{"formula": "tetragonal Ca2KCsSb2", "sg": "P4mm, No. 99", "xc": "r²SCAN", "effective mass of electrons [m_e]": 0.64}
{"formula": "monoclinic Cd6S2Se3Te", "sg": "Pm, No. 6", "case": "uniaxial [001] strain of +1.6%, laterally clamped", "xc": "GLLB-SC", "effective mass of electrons [m_e]": 0.10}
{"formula": "triclinic C8H8OS2", "sg": "P-1, No. 2", "case": "+1.5% (001) biaxial strain", "xc": "LDA", "effective mass of electrons [m_e]": 5.19}
{"formula": "monoclinic AlIn3P3As", "sg": "Cm, No. 8", "xc": "PBEsol", "effective mass of electrons [m_e]": 0.07}
{"formula": "tetragonal ReRbCsO4", "sg": "I-4, No. 82", "xc": "LDA", "remark": "doubtful: the gap is so narrow that the bands may be inverted", "effective mass of electrons [m_e]": 1.85}
{"formula": "palmierite-type Nb2Ba3O8", "sg": "R-3m, No. 166", "case": "+1% (0001) biaxial strain", "xc": "PBEsol", "effective mass of electrons [m_e]": 0.43}
{"formula": "Ba2AgSbO6", "sg": "I4/m", "case": "+2.4% uniaxial strain along [001]", "xc": "HSE06", "effective mass of electrons [m_e]": 3.94}
{"formula": "tetragonal ordered Mg0.25Cd0.75Te", "sg": "P-4m2, No. 115", "xc": "HSE06", "effective mass of electrons [m_e]": 0.13}
{"formula": "tetragonal AlIn2ScN4", "sg": "I4/mmm, No. 139", "xc": "r²SCAN", "effective mass of electrons [m_e]": 0.17}
{"formula": "tetragonal CdBa2N2", "sg": "I4/mmm, No. 139", "xc": "r²SCAN", "remark": "doubtful", "effective mass of electrons [m_e]": 0.77}
{"formula": "rhombohedral AgLaSeTe", "sg": "R-3m, No. 166", "xc": "r²SCAN", "effective mass of electrons [m_e]": 0.50}
{"formula": "rhombohedral TlInF6", "sg": "R-3, No. 148", "case": "cell parameters taken from InRhF6", "xc": "r²SCAN", "effective mass of electrons [m_e]": 0.50}
{"formula": "monoclinic Au2Rb2SeS5", "sg": "C2, No. 5", "xc": "BLYP", "effective mass of electrons [m_e]": 0.65}
{"formula": "rhombohedral Sn3Ge2SiN8", "sg": "R3m, No. 160", "case": "uniaxial [1-100] strain of +1%, laterally clamped", "xc": "r²SCAN", "effective mass of electrons [m_e]": 0.20}
{"formula": "orthorhombic CSe2", "sg": "Pbcn, No. 60", "xc": "BEEF-vdW", "remark": "doubtful", "effective mass of electrons [m_e]": 1.68}
{"formula": "rhombohedral PbHfSn2O6", "sg": "R3, No. 146", "xc": "TM", "effective mass of electrons [m_e]": 1.67}
{"formula": "monoclinic Ag2KCs3Sb2", "sg": "Pm, No. 6", "xc": "TPSS", "effective mass of electrons [m_e]": 0.39}
{"formula": "trigonal GaAgS2", "sg": "P3m1, No. 156", "case": "uniaxial [11-20] strain of +3%, laterally clamped", "xc": "PBEsol", "remark": "doubtful: the cells may differ in a second way, such as a distortion that only some of them made, so their differences needn't come from the stated change", "effective mass of electrons [m_e]": 0.32}
{"formula": "trigonal Zn3Mg3S4Se2", "sg": "P3m1, No. 156", "case": "-2% uniaxial deformation along [1-100]", "xc": "HSE06", "effective mass of electrons [m_e]": 0.21}
{"formula": "Mg2Be4Se3Te3", "sg": "P3m1", "xc": "rSCAN", "effective mass of electrons [m_e]": 0.38}
{"formula": "NaAcPb2S4", "sg": "Cccm", "xc": "PBEsol", "remark": "doubtful", "effective mass of electrons [m_e]": 0.25}
{"formula": "tetragonal Ag4SeF2", "sg": "I4/mmm, No. 139", "xc": "r²SCAN+D3(BJ)", "effective mass of electrons [m_e]": 0.41}
{"formula": "BeAg2SnSe4", "sg": "I-4", "xc": "r²SCAN", "effective mass of electrons [m_e]": 0.12}
{"formula": "monoclinic Sn2CdMgCs4", "sg": "Cm, No. 8", "xc": "PBEsol+D3(BJ)", "effective mass of electrons [m_e]": 0.47}
{"formula": "TiSi2O6", "sg": "C2", "case": "+3.6% uniaxial strain along [010]", "xc": "r²SCAN", "remark": "doubtful", "effective mass of electrons [m_e]": 4.88}
{"formula": "triclinic Cd6Zn4SeSTe8", "sg": "P1, No. 1", "xc": "r²SCAN", "effective mass of electrons [m_e]": 0.10}
{"formula": "hexagonal SnZnSSe", "sg": "P6_3mc, No. 186", "xc": "GLLB-SC", "effective mass of electrons [m_e]": 0.46}
{"formula": "monoclinic GdSbO4", "sg": "P2/c, No. 13", "xc": "r²SCAN", "effective mass of electrons [m_e]": 0.42}
{"formula": "monoclinic Sn2SrBaSe4", "sg": "P2/m, No. 10", "xc": "r²SCAN", "effective mass of electrons [m_e]": 0.24}
{"formula": "rhombohedral Lu6MoO12", "sg": "R-3", "xc": "r²SCAN", "remark": "doubtful", "effective mass of electrons [m_e]": 2.99}
{"formula": "trigonal AgScSe2", "sg": "P-3m1, No. 164", "case": "+2.25% (10-10) biaxial strain", "xc": "mBEEF", "remark": "doubtful", "effective mass of electrons [m_e]": 0.99}
{"formula": "Rb3SbF6", "sg": "R3", "case": "-2% biaxial strain in the (0001) plane", "xc": "PBEsol+D3(BJ)", "effective mass of electrons [m_e]": 1.72}